First-principles data

Compound & Symmetry & Functional & Result \\
\hline
Ti2Ru5B4 & Pbam & r²SCAN & imaginary dielectric function ε_2 (interband only) at 3 eV 27; imaginary dielectric function ε_2 (interband only) at 5 eV 13 \\
LaPt3Zn2 & P6/mmm & r²SCAN & 11 component of the elastic stiffness tensor in Voigt notation 256 GPa; 12 component of the elastic stiffness tensor in Voigt notation 88.5 GPa; 13 component of the elastic stiffness tensor in Voigt notation 108 GPa; 33 component of the elastic stiffness tensor in Voigt notation 273 GPa; 44 component of the elastic stiffness tensor in Voigt notation 60.3 GPa \\
Ta3CSe3 & R-3 & HSE & calculated E_g (with SOC) 0.00 eV \\
Sr2CaGa2 & R-3m & r²SCAN & reflectivity (450 nm) 47 %; reflectivity (550 nm) 50 %; reflectivity (633 nm) 53 %; reflectivity (650 nm) 54 % \\
Ca2Ni4PdAs3 & P-4m2 & r²SCAN & per-atom electron population of the occupied Ni(3d) states 8.9; DOS-weighted average of E − E_F over occupied Ni 3d states -1.89 eV; per-atom electron population of the occupied Pd(4d) states 9.4; DOS-weighted average of E − E_F over occupied Pd 4d states -3.14 eV; per-atom electron population of the occupied As(4s) states 1.7; DOS-weighted average of E − E_F over occupied As 4s states -11.91 eV \\
Na2Sc2TiSe6 & C2/m & r²SCAN & atomic volume 24.1 A^3/atom \\
Zr4GaC2S & P-6m2 & r²SCAN & Zr 4d partial density of states at the Fermi level per eV per Zr atom 0.39; Ga 4s partial density of states at the Fermi level per eV per Ga atom 0.021; Ga 4p partial density of states at the Fermi level per eV per Ga atom 0.15; C 2p partial density of states at the Fermi level per eV per C atom 0.031; S 3p partial density of states at the Fermi level per eV per S atom 0.026 \\
CaY6Se8 & Fm-3m & r2SCAN+rVV10 & Ca 3d partial density of states at the Fermi level per eV per Ca atom 0.094; Y 4d partial density of states at the Fermi level per eV per Y atom 0.49; Se 4p partial density of states at the Fermi level per eV per Se atom 0.051 \\
Y2MnAlC & P4/mmm & r²SCAN & E_form -0.43 eV/atom \\
ZrMnAl & Imma & r²SCAN & main component V_zz of the EFG tensor at Zr -3.11 ×10²¹ V/m²; asymmetry parameter η of the Zr EFG tensor 0.71; magnitude of e²qQ/h at the Zr site 13.2 MHz; maximum zirconium nuclear quadrupole resonance (NQR) frequency 3.66 MHz; main component V_zz of the EFG tensor at Mn 2.49 ×10²¹ V/m²; asymmetry parameter η of the Mn EFG tensor 0.78 \\
BeAl2B28 & P1 & r²SCAN & atomic volume 7.9 A^3/atom \\
Hf2MnRu & Fm-3m & r²SCAN & μ_0M 0.20 T; spin polarization at E_F -34 % \\
TiNb4Mo3 & Pmmm & r²SCAN & imaginary dielectric function ε_2 (interband only) at 0.5 eV 119; imaginary dielectric function ε_2 (interband only) at 0.75 eV 73; imaginary dielectric function ε_2 (interband only) at 1 eV 49; imaginary dielectric function ε_2 (interband only) at 1.25 eV 32; imaginary dielectric function ε_2 (interband only) at 1.5 eV 26; imaginary dielectric function ε_2 (interband only) at 2 eV 24 \\
Sc6Pd5Ga & Cmmm & r²SCAN & 400–700 nm absorption cross section per volume of a sphere in water in the small-particle limit 28 μm²/μm³; 700–1350 nm absorption cross section per volume of a sphere in water in the small-particle limit 7.4 μm²/μm³ \\
Sr2Pt2Sn3 & C2/m & r²SCAN & spectral extent of optical hyperbolicity 0.00 eV; avg. Im ε_inter for λ from 800 to 2500 nm 36 \\
CuIn2 & C2/c & r²SCAN & per-atom electron population of the occupied Cu(3d) states 9.7; DOS-weighted average of E − E_F over occupied Cu 3d states -3.41 eV; per-atom electron population of the occupied In(5s) states 1.2; DOS-weighted average of E − E_F over occupied In 5s states -5.04 eV; per-atom electron population of the occupied In(5p) states 2.0; DOS-weighted average of E − E_F over occupied In 5p states -3.72 eV \\